(11-20) Ba$_{2}$ScCAs surface in P-6m2, thickness t = 6.3 Å by PET-OMat-S (machine-learned potential) => surface energy γ 0.21 J/m^2
Li2MgPb in P63/mmc, neutral Mg vacancy, 24-atom cell, from the pure elements by PET-OMat-S+D3(BJ) (machine-learned potential) => formation energy E$_{f}$ 0.87 eV
B$_{2}$AsSb in R3m by revTPSS => calculated E$_{g}$ 0.58 eV
(100) InGaP$_{2}$ surface in Pmn2$_{1}$, thickness t = 8.1 Å by DFT (PBE) => mean nearest-neighbor separation 2.401 Å, slab thickness between the outermost nuclei 6.716 Å, minimum atomic pair distance r$_{min}$ 2.325 Å
(100) In$_{2}$SeS surface in Pmn2$_{1}$, thickness t = 8.2 Å by DFT (PBE) => mean nearest-neighbor separation 2.535 Å, slab thickness between the outermost nuclei 6.845 Å, minimum atomic pair distance r$_{min}$ 2.412 Å
CoAg2Sn2 in P-6m2, (11-20) surface, 8.8 Å film by DFT (PBEsol) => mean nearest-neighbor separation 2.619 Å, slab thickness between the outermost nuclei 6.780 Å, minimum atomic pair distance r$_{min}$ 2.492 Å
WMoS$_{2}$Te$_{2}$ in Cm, antimony on the molybdenum site, 1/6 substitution by r2SCAN+D3(BJ) => ΔE$_{sub}$ 4.69 eV
ScAl$_{5}$N$_{6}$ in P31m by DFT-LDA => mean atomic volume 10.7 Å³ per atom
Au$_{2}$WS$_{4}$ in P-42m, two-dimensional (2D) nanosheet, 2-layer by HSE06@PBE => calculated smallest direct gap 1.847 eV
SnS$_{2}$ in Fd-3m by PBE+D3(BJ) => polycrystalline shear modulus in the Voigt-Reuss-Hill approximation 27.93 GPa, Hill-averaged Young's modulus 68.44 GPa, C11 66.89 GPa, C12 28.80 GPa, C44 36.10 GPa, Poisson's ratio (Hill) 0.225
(11-20) GaAl$_{4}$Sb$_{5}$ surface in R3m, thickness t = 8.8 Å by hybrid DFT (HSE06) => E$_{vac}$ − E$_{CBM}$ 3.87 eV
Ge$_{2}$BiSb$_{3}$Te$_{8}$ in Cm by rev-vdW-DF2 => average interlayer distance d 13.77 Å
(11-20) AgInSn surface in P3m1, thickness t = 8.7 Å by DFT-LDA => work function φ 4.42 eV
(100) Pb$_{3}$CdTe$_{4}$ surface in C2/m, thickness t = 7.3 Å by DFT (r2SCAN) (remark: doubtful: it includes the strain energy of another functional's geometry) => surface energy γ 0.42 J/m^2
(010) NiCu$_{5}$ surface in C2/m, thickness t = 7.5 Å by DFT (r2SCAN) => work function φ 4.36 eV
ZrWMo$_{2}$Se$_{2}$Te$_{6}$ in Pm by DFT (PBEsol) (remark: doubtful: it includes the strain energy of another functional's geometry) => heat of formation -0.41 eV per atom